[r2SCAN] Al2Si7C7N2 (Pmn2_1): B0 = 223 GPa
[ensemble Monte Carlo (on r²SCAN's valleys corrected by HSE06, with an input set by hand)] chalcopyrite BeSiAs2, bands: hse06, direction: fastest, kelvin: 300, field: 100, length: 50, screening: 0.0192 (remark: with an input chosen by hand): MC-simulated electron mobility μn along the applied field = 530 cm² V⁻¹ s⁻¹